First-principles data

With PBEsol, we obtain for BaSb$_2$Sr$_2$ (P$\bar{3}$m1) (remark: doubtful: two programs disagree under PBEsol) an electron effective mass m* of 0.54 m_0.